Computed values

[HSE06] Ta6Ru5Rh, (100) thin film, ~12 Å thick ({110} of the parent tetragonal lattice), outermost Ru replaced by Fe: calculated energy gap = 0.00 eV
[r2SCAN] orthorhombic calcium metagermanate perovskite, substitutional Ni impurity at the Ge site (NiGe), site fraction 1/8: calculated HOMO-LUMO energy gap ΔEHL = 1.496 eV
[r2SCAN] Ti2NbCo (space group P4/mmm), (110) face, 6.4 Å thin film: average distance from each atom to its closest neighbor = 2.539 angstrom, film thickness (nucleus to nucleus) = 4.327 angstrom, minimum interatomic distance = 2.362 angstrom
[LDA] Co2NiCu5 (space group Pmm2): DOS within ~0.4 eV of EF = 0.825 states/eV per atom, spin polarisation near the Fermi level = -40.76 %, highest spin moment of any atom = 1.527 μ_B
[HSE06] TaCu5 (space group P4/mmm) (remark: doubtful: it includes the strain energy of another functional's geometry): E_form = 0.10 eV/atom
[SevenNet-l3i5 (machine-learned potential)] BaCu6As2 (space group P4/mmm), Ge substituting for As, 1 in 8: substitutional energy = 0.52 eV
[HSE06] orthorhombic VIr, (100) face, 11.5 Å thin film: DOS within ~0.2 eV of EF = 0.568 states/eV per atom
[HSEsol] Ti6NbMoC4 (space group R3m), neutral interstitial H (H(i)), simulation box of 24 atoms: DOS within ~0.4 eV of EF = 0.486 states/eV per atom
[r2SCAN] IrGe4 (space group P3_121), substitutional Au impurity at the Ge site (AuGe) (site 1 of 3), site fraction 1/24: unit-cell edge length a = 6.230 angstrom, cell parameter along the c axis = 7.825 angstrom, ⟨dNN⟩ (dopant site, 9-fold coordination) = 2.823 angstrom, change in average atomic volume = 0.261 %
[MACE-MPA-0 (machine-learned potential)] L12 VIr3, substitutional Cu impurity at the vanadium site (Cu(V)), site fraction 1/8: substitutional energy = 2.16 eV
[r2SCAN] Cd4ZrTiO8 (space group P222_1): volume = 13.8 Å³/atom
[PBEsol] Al5PSb4 (space group I-4), (100) face, 9.5 Å thin film: calculated energy gap = 0.18 eV
[r2SCAN] SrLaAg10 (space group Pmmm), substitutional Au impurity at the Ag site (AuAg) (site 2 of 5), site fraction 1/20: substitutional energy = -0.51 eV
[r2SCAN] cubic BaSnO3 (space group Pm-3m), B substituting for Sn, 1 in 8: unit-cell edge length a = 4.133 angstrom, ⟨dNN⟩ (dopant site, 6-fold coordination) = 2.188 angstrom, change in average atomic volume = 0.097 %
[r2SCAN] Ni2CuAl4 (space group R-3m), (11-20) face, 10.1 Å thin film: average distance from each atom to its closest neighbor = 2.417 angstrom, film thickness (nucleus to nucleus) = 8.278 angstrom, minimum interatomic distance = 2.341 angstrom
[LDA] NaBa3SbO6 (space group R-3c), neutral Na-on-Ba antisite (NaBa), 44-atom simulation cell, with respect to the elemental phases (remark: doubtful: it includes the strain energy of another functional's geometry): formation energy = 4.73 eV
[LDA] Cu2HgGeS2Te2 (space group Fmm2), (110) face, 8.7 Å thin film (remark: doubtful: it includes the strain energy of another functional's geometry): surface energy per unit area = 0.70 J/m2
[r²SCAN+SOC] Ir2Si (space group Pnma), (001) face, 15.3 Å thin film: surface energy per unit area = 2.12 J/m2
[r²SCAN-L] W6Si3CN2 (space group P2): volume = 13.0 Å³/atom
[PBEsol] Au5Ag2In3 (space group C2/c): lowest zone-center optical phonon frequency (negative if imaginary) = 23.59 cm^-1
[PBEsol] Li2BaCd2Ge2 (space group R-3m), (10-11) surface, 11.7 Å film: DOS within ~0.2 eV of EF = 0.249 states/eV per atom
[SG4] In2GeSTe2 (space group I4mm), (110) face, 11.8 Å thin film (remark: doubtful: it includes the strain energy of another functional's geometry): surface energy per unit area = 0.21 J/m2
[HSE06] Al2PAs (space group P1): calculated largest Eg near the Fermi energy = 2.383 eV, calculated HOMO-LUMO energy gap ΔEHL = 2.383 eV
[r2SCAN] CaHg2 (space group P6/mmm), neutral Hg-on-Ca antisite, 36-atom cell, Hg-rich: formation energy = 0.27 eV